{"compound": "Sb3AlNAs3", "space_group": "Cm, #8", "system": "on the lattice of In3AlNAs3", "method": "MACE-MPA-0 (machine-learned potential)", "remark": "without LO-TO splitting", "highest phonon wavenumber at q = 0 (without LO–TO splitting) [1/cm]": 656}